Calculated properties

Rb2TeS4 (C2/m) by r2SCAN+rVV10 => nearest neighbours (S–S) 2.08 Å, nearest neighbours (Te–S) 2.71 Å, nearest neighbours (Rb–S) 3.36 Å
GdPt (Pnma) by r2SCAN => nearest neighbours (Gd–Pt) 2.90 Å
TbHICl (R3m) by r2SCAN+rVV10 => nearest neighbours (Tb–H) 2.24 Å, nearest neighbours (Tb–Cl) 2.80 Å, nearest neighbours (H–I) 3.08 Å
ZrTi2Zn (P4/mmm) by r2SCAN => nearest neighbours (Ti–Ti) 2.92 Å, nearest neighbours (Zr–Zn) 2.92 Å
Mo3Rh5 (Cmmm) by r2SCAN => nearest neighbours (Mo–Rh) 2.71 Å, nearest neighbours (Rh–Rh) 2.71 Å
SrMg3Br8 (R-3m) by r2SCAN+rVV10 => nearest neighbours (Mg–Br) 2.69 Å, nearest neighbours (Sr–Br) 2.96 Å
SrHf3N4 (P63/mmc) by r2SCAN => nearest neighbours (Hf–N) 2.20 Å, nearest neighbours (Sr–N) 2.61 Å
Ti3PSe3 (I4132) by r2SCAN => nearest neighbours (Ti–P) 2.43 Å, nearest neighbours (Ti–Se) 2.57 Å
Zr4Ru3Ir (Pmmm) by r2SCAN => nearest neighbours (Zr–Ru) 2.81 Å, nearest neighbours (Zr–Ir) 2.83 Å
TiVCAs (P-3m1) by r2SCAN => nearest neighbours (V–C) 2.09 Å, nearest neighbours (Ti–C) 2.15 Å, nearest neighbours (V–As) 2.52 Å
Ir2Ga (C2/m) by r2SCAN => nearest neighbours (Ir–Ga) 2.55 Å
Ba3NiTa2O9 (P-3m1) by r2SCAN+U => nearest neighbours (Ta–O) 1.93 Å, nearest neighbours (Ni–O) 2.11 Å, nearest neighbours (Ba–O) 2.87 Å
Eu3Al2P4 (C2/c) by r2SCAN => nearest neighbours (Al–P) 2.37 Å, nearest neighbours (Eu–P) 2.93 Å
Tb2Ti3Si4 (P41212) by r2SCAN => nearest neighbours (Si–Si) 2.50 Å, nearest neighbours (Ti–Si) 2.56 Å, nearest neighbours (Tb–Si) 2.84 Å
ordered LiTlSe1.5S0.5 (C2) by r2SCAN+rVV10 => nearest neighbours (Li–S) 2.40 Å, nearest neighbours (Li–Se) 2.53 Å, nearest neighbours (Tl–S) 2.56 Å
Sr2Rh3Ge (R-3m) by r2SCAN => nearest neighbours (Rh–Ge) 2.62 Å, nearest neighbours (Sr–Rh) 3.00 Å
Na3Cu(NO3)(P2O7)·3H2O (P21/m) by r2SCAN+U => nearest neighbours (H–O) 0.97 Å, nearest neighbours (N–O) 1.25 Å, nearest neighbours (P–O) 1.51 Å, nearest neighbours (Cu–O) 1.95 Å, nearest neighbours (Na–O) 2.28 Å
PdIn4 (P4/mmm) by r2SCAN => nearest neighbours (Pd–In) 2.76 Å
CePtSn (P-62m) by r2SCAN => nearest neighbours (Pt–Sn) 2.82 Å, nearest neighbours (Ce–Pt) 3.10 Å
Ba4Pt3Au (Pmm2) by r2SCAN => nearest neighbours (Pt–Au) 2.92 Å, nearest neighbours (Pt–Pt) 3.02 Å, nearest neighbours (Ba–Pt) 3.21 Å
Na2CuHgCl6 (P1) by r2SCAN+rVV10 => nearest neighbours (Cu–Cl) 2.28 Å, nearest neighbours (Hg–Cl) 2.38 Å, nearest neighbours (Na–Cl) 2.68 Å
Pd2HfTe3 (P21/m) by r2SCAN+rVV10 => nearest neighbours (Pd–Te) 2.65 Å, nearest neighbours (Hf–Te) 2.84 Å
RbYbGaTe3 (Cmcm) by r2SCAN+rVV10 => nearest neighbours (Ga–Te) 2.62 Å, nearest neighbours (Yb–Te) 3.10 Å, nearest neighbours (Rb–Te) 3.69 Å
LiLaBe2H8 (P-3) by r2SCAN => nearest neighbours (Be–H) 1.41 Å, nearest neighbours (Li–H) 1.93 Å, nearest neighbours (La–H) 2.40 Å